Computed values

Compound; Symmetry; System; Method; Result; experiment
orthorhombic iridium monoboride (IrB); Cmcm; -; r²SCAN; "theoretical density 14.65 g/cm³; signed distance to the hull of all other phases (positive above) -11 meV per atom; E_coh 6.89 eV atom⁻¹; density of states at the Fermi level 0.11 per eV per atom"; -
orthorhombic GeSi2; Imma; -; HSE06; "calculated Eg (direct) 1.07 eV; calculated band gap with SOC 0.98 eV"; -
orthorhombic CdZn2BeTe4; Pmn21; -; G0W0 with spin-orbit coupling; calculated VBM–CBM gap 2.6 eV; -
triclinic Rb27Li5Si32; P1; -; derived from HSE06, and from the study of doping limits (r2SCAN, against HSE06's band edges); doping-limit window width 0.55 eV; -
kyanite (Al2SiO5); P-1; -; r²SCAN; "theoretical density 3.67 g/cm³; signed distance to the hull of all other phases (positive above) -6 meV per atom; E_coh 6.46 eV atom⁻¹"; density = 3.62 g/cm³ (kyanite, single crystal)
tetragonal Zr5In7Ga5Sn3; I4/m; (211) face; r²SCAN; surface energy γ 0.8 J/m^2; -
trigonal CaSc2HfTe6; P-31m; -; r2SCAN+rVV10; calculated Eg (direct) 1.34 eV; -
tetragonal SrTb3Sc2Mg2Ge4H3; P4/nmm; -; r²SCAN; "G 51 GPa; Young's modulus (Y) 122 GPa"; -